DFT results

With r2SCAN, we obtain for Al solute at the Σ13 (510)/[001] symmetrical tilt grain boundary of fcc Cu (area per solute atom of 0.98 nm²) (remark: not checked against measurements) a FS segregation energy with the solute staying at the site exposed by cleavage, substitutional site in bulk Cu as zero (negative = bound) of -0.07 eV.